Simulation summary

RPBE predicts that Sn3Ge3P5N3 (P-6, No. 174) (remark: doubtful: it includes the strain energy of another functional's geometry) has a ΔEf of 0.50 eV/atom. revTPSS gives CdB2ZrO6 (R-3, No. 148) (remark: doubtful: it includes the strain energy of another functional's geometry) a ΔEf of -2.44 eV/atom. rev-vdW-DF2 predicts that InBN2 (C2/m, No. 12) has a ΔEf of -0.08 eV/atom. GGA-PBEsol gives CsNaPb2Br6 (P4/mmm) a ΔEf of -1.24 eV/atom.